Crystal & Case & Method & Remark & Result \\
\hline
freestanding (-111)-oriented monoclinic HfO2 (P21/c) thin film with a thickness of 5 cation layers & 1 O adsorbed as peroxide per 44 Å² cell on each surface & r²SCAN+rVV10 & not checked against measurements & change from the bulk in the spacing between cation layers 1 and 2 (counted from the surface, mean of both faces) 0.7 %; change from the bulk in the spacing between cation layers 2 and 3 (counted from the surface, mean of both faces) 0.1 % \\
freestanding (-111)-oriented monoclinic ZrO2 (P21/c) thin film with a thickness of 5 cation layers & with 6 adsorbed H2O per face in a 44 Å² surface unit cell & r²SCAN+rVV10 & not checked against measurements & change from the bulk in the spacing between cation layers 1 and 2 (counted from the surface, mean of both faces) 0.2 %; change from the bulk in the spacing between cation layers 2 and 3 (counted from the surface, mean of both faces) 0.3 % \\
a free-standing (001) film of 6 cation layers cut from tetragonal (P42/nmc) Hf0.5Zr0.5O2 & indexed on a 3.6 × 3.6 × 5.2 Å cell, Hf and Zr in alternate planes, with 1 HCl taken up on each face per 26 Å² cell & r²SCAN+rVV10 & not checked against measurements; the film left that phase as it relaxed, and what it became depends on the search & change from the bulk in the spacing between cation layers 1 and 2 (counted from the surface, mean of both faces) 1.3 %; change from the bulk in the spacing between cation layers 2 and 3 (counted from the surface, mean of both faces) 2.5 %; change from the bulk in the spacing between cation layers 3 and 4 (counted from the surface, mean of both faces) 1.9 % \\